Calculated properties

r²SCAN shifted to the HSE06 gap run on CsGa(SeO4)2 in No. 147 finished: long-wavelength limit of the optical refractive index n∞ = 1.68, electronic dielectric constant = 2.82, refractive index n (λ = 589 nm) = 1.70, Δn (long-wavelength limit) = 0.010, 589 nm birefringence = 0.011, Abbe coefficient = 51
r²SCAN shifted to the HSE06 gap run on Ba2PrSbO6 in No. 148 finished: long-wavelength limit of the optical refractive index n∞ = 1.94, electronic dielectric constant = 3.76, refractive index n (λ = 589 nm) = 1.97, Δn (long-wavelength limit) = 0.017, 589 nm birefringence = 0.018, Abbe coefficient = 43